Simulation summary

| Compound | Space group | Functional | Result |
|---|---|---|---|
| PdSb3Se6 | P21/m | HSE06 | theoretical band-gap energy 0.00 eV |
| tetragonal LiGaV4O8 | I-4, #82 | r2SCAN+U | magnitude of the Ga quadrupole coupling constant 0.856 MHz; highest nuclear quadrupole resonance frequency of gallium 0.459 MHz; V-site Vzz -6.89 ×10²¹ V/m²; η of the EFG at V 0.23; magnitude of the V quadrupole coupling constant 8.67 MHz; highest nuclear quadrupole resonance frequency of vanadium 1.85 MHz |
| orthorhombic C8H9ClO2 | Pnma, #62 | r2SCAN+rVV10 | V/N 9.4 Å³/atom |
| V5RhGe2 | P-4m2 | r2SCAN | real part of the dielectric function at 633 nm -5.3; optical dielectric constant (imaginary part, 633 nm) 30 |